PBEsol run on SrBiO2I (Cmcm), -1% uniaxial strain along [100] finished: hole mass (harmonic mean over directions) = 1.610 m_e, energy relative to the unstrained cell = 0.613 meV/atom, uniaxial stress, positive in tension = -0.925 GPa
revPBE run on strontium magnesium platinum oxide Sr3MgPtO6 (R-3c), -1.6% uniaxial strain along [1-100] (remark: doubtful: the differences between the cells may be largely numerical noise or rounding) finished: hole mass (harmonic mean over directions) = 1.728 m_e
r²SCAN+D3(BJ) run on ordered InSe0.75S0.25 (P3m1) finished: hole mass (harmonic mean over directions) = 0.253 m_e
mBJ run on indium aluminum oxide InAlO3 (R32) (remark: doubtful) finished: hole mass (harmonic mean over directions) = 1.553 m_e
GFN1-xTB (tight binding) run on GeSi5N8 (Pm), +1% uniaxial strain along [100] finished: hole mass (harmonic mean over directions) = 1.851 m_e, energy relative to the unstrained cell = 0.721 meV/atom, uniaxial stress, positive in tension = 2.017 GPa
PBE+D3 run on In3GaSe2S2 (P3m1) finished: hole mass (harmonic mean over directions) = 0.288 m_e
PBE run on Cd4SeTe3 (P-4m2) finished: hole mass (harmonic mean over directions) = 0.132 m_e, shear modulus (Hill average) = 13.35 GPa, Young's modulus (Hill average) = 35.74 GPa, elastic constant C11 = 58.66 GPa, elastic constant C12 = 21.24 GPa
LDA run on gallium scandium aluminum nitride GaScAlN3 (Imm2) finished: hole mass (harmonic mean over directions) = 0.514 m_e
PBE run on SiGe3N4O2 (P1), -1.6% uniaxial strain along [010] (remark: doubtful) finished: hole mass (harmonic mean over directions) = 2.474 m_e
PBE run on indium gallium sulfide InGaS3 (R-3) (remark: doubtful: the gap is so narrow that the bands may be inverted) finished: hole mass (harmonic mean over directions) = 0.647 m_e
PBEsol run on yttrium niobium oxide YNbO4 (P-4m2) finished: hole mass (harmonic mean over directions) = 1.335 m_e
SCAN run on lanthanum gallium aluminum oxide La2GaAlO6 (C2/m) (remark: doubtful) finished: hole mass (harmonic mean over directions) = 1.528 m_e